the reaction Ru(C2H5)Cp(CO)2* → Ru(C2H4)Cp(CO)2* + H* on Ru(0001) precovered with 10.1 H per nm² (1.59 nm² cell) was studied in RPBE//rev-vdW-DF2 (remark: the search may have missed a lower arrangement of the layer), where its forward activation barrier from the adsorbed reactant equals 1.14 eV, its energy of the activated complex relative to the reactant in the gas phase equals 1.18 eV and its transition-state energy relative to that on the clean surface, both referenced to the gas phase equals 0.53 eV.
Within r2SCAN+rVV10//rev-vdW-DF2, cyclo[CH(O)CHCHCHCH]* → cyclo[CCH(O)CHCHCH]* + H* on Rh(211) (remark: the same calculation in rev-vdW-DF2 missed its lab check; the slab's lower magnetic state isn't used) is found to have a forward activation barrier from the adsorbed reactant of 0.53 eV.
Within RPBE//rev-vdW-DF2, the H-transfer step from adsorbed CH2C(O)CHC to the Mo(110) surface, CH2C(O)CHC* → CHC(O)CHC* + H* is found to have a forward activation barrier from the adsorbed reactant of 0.89 eV.
Within rev-vdW-DF2, SiH2N(C(CH3)(NCH3))(CH3)* → Me-amd* + SiH2* on the Ir(111) surface (Me-amd: N,N'-dimethylacetamidinate) (remark: this method missed its lab check) is found to have a forward activation barrier from the adsorbed reactant of 0.95 eV.
AlH(CH3)2I* → Al(CH3)2I* + H* on the Al-terminated θ-CuAl2(001) surface was studied in r2SCAN+rVV10//rev-vdW-DF2 (remark: the same calculation in rev-vdW-DF2 missed its lab check), where its forward activation barrier from the adsorbed reactant equals 0.38 eV.